First-principles data

crystal & case & functional & remark & result \\
\hline
an O vacancy with 2 N in place of 2 O beside it near the interface of amorphous HfO2 on amorphous SiO2 & 0.3 Å into the amorphous HfO2 from interface 1 & HSE06 & one site in one model; involves a charge at which two N have bonded as N2 or its anion; the defect moves or rebonds away from this site; an unsure charge correction; this method missed its lab check & ε(+6/+5) − E_VBM, a-HfO2 1.13 eV; ε(+5/+4) − E_VBM, a-HfO2 1.88 eV \\
ZnO & nearest-neighbor Ag_{Zn}–N_{O} pair, charge +3, spin 1/2, about Cs symmetry, nucleus: Ag with 2 O at 2.00 Å and 1 N at 2.04 Å, part of the defect, 2.04 Å from the atom with the most spin & DD-PBE0 on HSE06 geometries & - & Voronoi atomic spin population ρ -0.095 electrons \\